DFT results

## Ru(10-10) bearing 9.8 terrace O per nm², etch step *RuO + *O → RuO2(g) (the Ru is an adatom, and takes O from the terrace), 0.92 nm² surface cell
r²SCAN+rVV10 results
remark: not checked against measurements; a structure isn't fully relaxed; another form of the site takes a further ligand with no barrier; its electronic state is in doubt; r2SCAN+rVV10's magnetism here may be an artefact; the open-shell product is less sure
overall barrier (largest rise from any state to a later one, desorption included): 3.10 eV

## silicon vacancy (V_Si) in the vicinity of the Si(111)-SiO2 interface, 1.9 Å into the Si from interface 1, at a site bonded to 4 Si
HSE06 results
remark: one site in one model; the carrier is trapped on other atoms nearby
net spin moment (charge state -2): 0.00 μB
shortest distance across the vacancy, Si-Si (charge state -2): 2.43 Å